DFT results

DFT (PBEsol) gives a 2D form of SnSe2 a CBM depth below vacuum of 5.24 eV. DFT (PBEsol) gives a 2D form of ZrSSe (remark: doubtful) a CBM depth below vacuum of 5.19 eV. hybrid DFT (HSE06) predicts that a 2D form of HfS2 (both in-plane lattice constants changed by +0.75%) has a CBM depth below vacuum of 4.84 eV. hybrid DFT (HSE06) gives a 2D form of WS2 (uniaxial ε = +1% along the shortest lattice translation) a CBM depth below vacuum of 3.88 eV. SCAN gives a 2D form of Bi2PbSe4 (uniaxially strained in-plane by +3%, normal to a shortest lattice vector) a CBM depth below vacuum of 5.19 eV. DFT (PBEsol) gives a 2D form of BN a CBM depth below vacuum of 1.25 eV. DFT (PBE) gives a 2D form of TiSeTe (remark: doubtful) a CBM depth below vacuum of 5.13 eV. SCAN gives a 2D form of BiTeCl (ε_xx = +1.6%, other strain components zero, x ∥ shortest lattice vector) (remark: doubtful) a CBM depth below vacuum of 4.21 eV. AM05 predicts that a 2D form of SnZrS4 has a CBM depth below vacuum of 6.35 eV. revPBE gives a 2D form of InSbSeTe2 (both in-plane lattice constants changed by +6%) (remark: doubtful) a CBM depth below vacuum of 5.23 eV. DFT (r2SCAN) predicts that a sheet of SbGaSe2Te (+1% biaxial strain in its plane) (remark: doubtful) has a CBM depth below vacuum of 4.30 eV. DFT (PBE) gives a sheet of In2GaBi3S9 (remark: doubtful) a CBM depth below vacuum of 5.20 eV. DFT (PBE) gives a sheet of TiSnS4 a CBM depth below vacuum of 6.33 eV. PW91 gives a 2D form of Mo2SeS3 a CBM depth below vacuum of 4.24 eV. DFT (PBE) predicts that a 2D form of SnO (at the lattice parameters of CdO) has a CBM depth below vacuum of 3.18 eV. MS2 predicts that a sheet of TiBr3 (+0.75% biaxial strain in its plane) has a CBM depth below vacuum of 4.75 eV. r2SCAN+rVV10 gives a sheet of ScTeCl (+2% uniaxial strain along a shortest lattice vector) a CBM depth below vacuum of 4.92 eV. DFT (PBEsol) predicts that a 2D form of ZnCdF4 has a CBM depth below vacuum of 4.80 eV. WC gives a 2D form of CuTe2Cl (both in-plane lattice constants changed by +2.4%) a CBM depth below vacuum of 4.15 eV. HSE06@PBE gives a sheet of InGaSe2 (remark: doubtful) a CBM depth below vacuum of 4.36 eV. HSE06@PBE gives a sheet of PtPdSe2S2 (+1.5% uniaxial strain along a shortest lattice vector, other dimensions held) (remark: doubtful) a CBM depth below vacuum of 4.34 eV. DFT (PBEsol) predicts that a 2D form of SnZrHfS6 (both in-plane lattice constants changed by +1.2%) has a CBM depth below vacuum of 6.02 eV. DFT-LDA gives a 2D form of Mo3Se5S (remark: doubtful) a CBM depth below vacuum of 4.29 eV. hybrid DFT (HSE06) predicts that a 2D form of InSbSe2Te (remark: doubtful) has a CBM depth below vacuum of 4.84 eV. DFT (PBEsol) predicts that a 2D form of Bi5SbSeTe8 (ε_xx = +1.5%, other strain components zero, x ∥ shortest lattice vector) has a CBM depth below vacuum of 4.65 eV. DFT (r2SCAN) gives a sheet of WSSe (remark: doubtful) a CBM depth below vacuum of 4.22 eV. hybrid DFT (HSE06) gives a sheet of W3S5Te (+1.5% biaxial strain in its plane) (remark: doubtful) a CBM depth below vacuum of 3.36 eV. DFT (r2SCAN) predicts that a 2D form of Ga2Sb4Te9 has a CBM depth below vacuum of 4.49 eV. DFT (PBE) gives a 2D form of BP a CBM depth below vacuum of 4.40 eV. DFT (PBEsol) gives a sheet of GaTe (-2.4% biaxial strain in its plane) a CBM depth below vacuum of 3.74 eV. PBEsol+D3 gives a 2D form of Al4TeSe2S (uniaxially strained in-plane by +4%, normal to a shortest lattice vector, remaining dimensions unchanged) (remark: doubtful) a CBM depth below vacuum of 3.99 eV. HSE06@PBE gives a 2D form of InBi2SbSe6 (remark: doubtful) a CBM depth below vacuum of 4.51 eV.